1. rhombohedral barium metatitanate (R3m), W-on-Ba substitution (WBa): DFT-HSE06 (remark: this charge state isn't settled) nearest-neighbour distance d_NN of W (neighbour: O), charge +4 1.68 Å, displacement of W from the lattice site in charge state +4 1.10 Å, nearest-neighbour distance d_NN of W (neighbour: O), charge +3 1.70 Å, displacement of W from the lattice site in charge state +3 1.00 Å, nearest-neighbour distance d_NN of W (neighbour: O), charge +2 1.89 Å, displacement of W from the lattice site in charge state +2 1.34 Å